DFT results

[r2SCAN] Co2HfSi2 [I4/mmm, tetragonal], [100], [001] shear strain component = +3.6%: lowest Γ-point phonon frequency excluding acoustic modes (imaginary reported as negative) = 131.3 cm⁻¹